With PBE0-D3(BJ), we obtain for the gas-phase reaction AgBr → Ag + Br an Ag-L bond length in the reactant (L = leaving ligand, bound through Br) of 2.406 Å, a total Wiberg-Mayer bond index to the leaving ligand of 0.73, a relaxed force constant of the breaking bond of 158 N/m, an atoms-in-molecules (AIM) charge on the leaving ligand in the reactant of -0.49 e and a vertical bond dissociation energy, electronic energy only of 282 kJ/mol.